According to r2SCAN meta-GGA, Li$_{2}$BF$_{5}$ in #15 has a formation energy of -3.15 eV/atom.
At the r²SCAN+rVV10 level, thallium indium sulfide (Tl$_{3}$InS$_{2}$) in #156 shows a formation energy of -0.39 eV/atom.
At the r2SCAN meta-GGA level, Nb$_{4}$Mg$_{3}$O$_{12}$F$_{2}$ in #166 shows a formation energy of -2.89 eV/atom.
According to r²SCAN+rVV10, the Sr-Cd-In compound Sr$_{2}$CdIn$_{3}$ in #156 has a formation energy of -0.55 eV/atom.
According to r2SCAN meta-GGA, HfNF in #14 (non-spin-polarized) has a formation energy of -2.85 eV/atom.
According to r2SCAN meta-GGA, Lu$_{7}$Y$_{8}$ScO$_{32}$ in #8 has a formation energy of -3.20 eV/atom.
According to HSE06 hybrid DFT, yttrium scandium gallium oxide (Y$_{3}$Sc$_{2}$Ga$_{3}$O$_{12}$) in #230 has a formation energy of -3.12 eV/atom.
According to r2SCAN meta-GGA, Fe3Co7 in C2/m has a formation energy of -0.12 eV/atom.